Calculated properties

formula & system & method & remark & result \\
\hline
InN (0001̄) face covered with adsorbed hydrogen & reaction Ga(C2H5)3(g) + H* → Ga(C2H5)2* + C2H6(g) (exchange with a surface group; the molecule's C atom bonds to the surface group's H atom, and the rest of the molecule stays on the surface) at a surface N atom, fractional H surface coverage 0.75, slab supercell with 1.30 nm² surface area per side & rev-vdW-DF2//r2SCAN+rVV10 & not checked against measurements & ΔE_ads before reaction (negative if bound) -1.64 eV; reaction energy from separated reactants to separated products -0.84 eV; ΔE_rxn from the separated reactants to the adsorbed products, prior to desorption -1.10 eV; E_des of the gaseous product 0.26 eV \\
α-cristobalite SiO2(101) with 4.9 single silanols per nm² & reaction O-Zr(NEtMe)2(OH)* + H2O → O-Zr(NEtMe)(OH)2* + HNEtMe (co-reactant's ligand exchange; following O-H* + Zr(NEtMe)4 → O-Zr(NEtMe)3* + HNEtMe and then O-Zr(NEtMe)3* + H2O → O-Zr(NEtMe)2(OH)* + HNEtMe; the grafted Zr is bonded to one O and one OH of the surface), 1.63 nm² cell & r2SCAN+rVV10 & not checked against measurements & pre-reaction adsorption energy (negative = energetically favorable) -0.86 eV; reaction energy from separated reactants to separated products -0.64 eV; energy of the adsorbed products relative to the separated reactants, prior to desorption -1.59 eV; desorption energy E_des of the gaseous product 0.95 eV \\
clean GaAs(110) & reaction AsH3(g) → AsH2* + H* (dissociative adsorption; AsH2 goes to the Ga atom and H to the Sb atom) at two bonded surface atoms (bare Ga and bare Sb), 1.35 nm² cell & HSE06-D3(BJ)//r2SCAN+rVV10 & not checked against measurements & ΔE_ads before reaction (negative if bound) -0.85 eV; ΔE_rxn from the separated reactants to the product -0.24 eV; E(product, best site found) − E(separated reactants) -0.79 eV \\
Al(111) surface, no adsorbates or surface termination groups & reaction BH3 → BH2* + H* (dissociative adsorption), surface cell area 1.10 nm² & rev-vdW-DF2//r2SCAN+rVV10 & not checked against measurements & ΔE_ads before reaction (negative if bound) -1.46 eV; ΔE_rxn from the separated reactants to the product -0.66 eV \\
4H-SiC(0001̄) that is otherwise covered with H & reaction BH3(g) → BH2* + H* (dissociative adsorption) at two neighbouring top atoms (bare C and bare C), surface cell area 0.98 nm² & rev-vdW-DF2//r2SCAN+rVV10 & not checked against measurements; its electronic state is in doubt & ΔE_ads before reaction (negative if bound) -1.61 eV \\
H-passivated Si(100)-(2×1), each dimer atom bonded to one H & reaction Si-H* + MnCp2 → Si-Mn(C5H5)* + CpH (ligand exchange on a hydrogen-ended surface), surface cell area 1.18 nm² & rev-vdW-DF2//r2SCAN+rVV10 & not checked against measurements & ΔE_ads before reaction (negative if bound) -1.65 eV; reaction energy from separated reactants to separated products 0.11 eV \\
GaN (101̄0) surface, otherwise clean & reaction N2H4(g) + C2H5* → N2H3* + C2H6(g) (exchange with a surface group; the molecule's H atom bonds to the surface group's C atom, and the rest of the molecule stays on the surface) at a surface Ga atom, neighbouring N atom carrying H, lateral cell area 1.32 nm² & RPBE//r2SCAN+rVV10 & not checked against measurements & ΔE_ads before reaction (negative if bound) -1.21 eV; reaction energy from separated reactants to separated products -0.54 eV; ΔE_rxn from the separated reactants to the adsorbed products, prior to desorption -0.32 eV; E_des of the gaseous product -0.22 eV \\
hydroxylated α-Al2O3(0001), with 15.3 bridging OH per nm² & reaction O-AlEt2* + H2O2 → O-AlEt(OEt)* + H2O (oxidant's insertion; following O-H* + AlEt3 → O-AlEt2* + C2H6; the grafted Al is bonded to one O and one OH of the surface), 1.37 nm² cell & rev-vdW-DF2//r2SCAN+rVV10 & not checked against measurements & ΔE_ads before reaction (negative if bound) -0.82 eV; reaction energy from separated reactants to separated products -4.32 eV; ΔE_rxn from the separated reactants to the adsorbed products, prior to desorption -4.78 eV; E_des of the gaseous product 0.46 eV \\
Ge(111), with one H on each top Ge atom & etch step (*Ge)GeCl3 + H(g) → *Ge• + GeHCl3(g) (H• breaking the last Ge-Ge back bond), 1.25 nm² cell & RPBE//r2SCAN+rVV10 & not checked against measurements & adsorption energy of the reactant in the initial state, negative when bound 0.07 eV; energy of reaction at the most favorable site found, from isolated reactants to desorbed products -1.37 eV \\
amorphous Si₃N₄ functionalized with NH₂ (4.3/nm²) and NH (4.3/nm²) & etch step (*N)Si(OH)3 + H2O(g) → *NH + Si(OH)4(g) (H2O breaking the last Si-N back bond, with a neighbouring group of the surface as the proton's relay; once the site has reacted with 2 H2O), Si site with initial Si-O bond lengths of 1.62, 1.64 and 1.64 Å and Si-N of 1.75 Å, cleavage of the 1.75 Å bond, 1.16 nm² surface cell & HSE06-D3(BJ)//r2SCAN+rVV10 & not checked against measurements; one patch of a glass that a learned potential made; one site of one small amorphous model; the surface is metastable, as it has a lower form & energy of adsorption before reaction (negative = favourable) -0.58 eV \\
Ni(100) at zero adsorbate coverage & etch step NF3(g) → 2 F (each on 2 Ni) + NF (on 4 Ni) (NF3 breaking its N-F bond), surface unit cell of 0.96 nm² & RPBE//r2SCAN+rVV10 & not checked against measurements & adsorption energy of the reactant in the initial state, negative when bound 0.18 eV; ΔE from the separated reactants to the product -5.09 eV \\
clean AlAs(001)-c(4×4)β surface & reaction SiH4(g) → SiH3* + H* (dissociative adsorption) at the two atoms of one dimer (bare As and bare As), the block's centre dimer, cell area 1.28 nm² & HSE06-D3(BJ)//r2SCAN+rVV10 & not checked against measurements & pre-reaction adsorption energy (negative = energetically favorable) -0.33 eV \\
fluorinated monoclinic HfO2(-111), with 18.3 F per nm² & ligand transfer F* + SnCl4 → Cl* + SnFCl3, which hands Cl to a top Hf atom (originally bonded to 5 F and 3 O), 1.31 nm² cell & r2SCAN+rVV10 & not checked against measurements; the starting site has a lower form; the surface is metastable, as it has a lower form & adsorption energy of the reactant in the initial state, negative when bound -0.56 eV; reaction energy from the separated reactants to the separated products 0.75 eV; ΔE_rxn (separated reactants → adsorbed products, before desorption) -0.51 eV; desorption energy (E_des) of the gas-phase product 1.26 eV \\
H-covered Si(001)-2×1 & reaction GeH3SiH3(g) + H* → SiH3* + GeH4(g) (exchange with a surface group; the molecule's Si atom gives one of its own H atoms to the leaving group, and takes the surface's) at a surface Ge atom next to Si, 2.36 nm² cell & HSE06-D3(BJ)//r2SCAN+rVV10 with a ωB97M-V cluster correction & not checked against measurements & pre-reaction adsorption energy (negative = energetically favorable) -0.50 eV; reaction energy from separated reactants to separated products -0.34 eV; energy of the adsorbed products relative to the separated reactants, prior to desorption -0.55 eV; desorption energy E_des of the gaseous product 0.21 eV \\
clean GaAs(001) with the c(4×4)β reconstruction & reaction NH3(g) → NH2* + H* (dissociative adsorption) at the two atoms of one dimer (bare As and bare As), at the center dimer of a dimer block, 1.28 nm² supercell & rev-vdW-DF2//r2SCAN+rVV10 & not checked against measurements & ΔE_ads before reaction (negative if bound) -0.25 eV \\
α-AlF₃(011̄2) decorated with a single added AlF₃ unit & ligand transfer F* + Al(NMe2)3 → NMe2* + AlF(NMe2)2, which hands NMe2 to the added Al atom (originally bonded to 5 F), surface unit cell of 1.92 nm² & HSE06-D3(BJ)//r2SCAN+rVV10 & not checked against measurements & adsorption energy of the reactant in the initial state, negative when bound -2.76 eV; ΔE (separated reactants → separated products, most stable surface structure found) -0.78 eV \\